Calculated properties

With HSE, we obtain for Sr3ZrTi2O9 in C2/m a computed Eg (direct) of 3.56 eV and a computed band-gap energy (incl. SOC) of 3.56 eV. With HSE, we obtain for tetragonal TlInTe2 in I4/mcm a computed Eg (direct) of 1.08 eV, a computed band-gap energy (incl. SOC) of 0.84 eV and a computed smallest same-k valence-to-conduction gap with SOC of 0.87 eV. Measurements on it find a band gap of 0.86 eV (indirect). With HSE, we obtain for Y7RuI12 in R-3 a computed Eg (direct) of 0.30 eV. Calculations on TiRuIrGa in F-43m with HSE yield a computed Eg (direct) of 0.58 eV, a computed band-gap energy (incl. SOC) of 0.53 eV and a computed smallest same-k valence-to-conduction gap with SOC of 0.58 eV.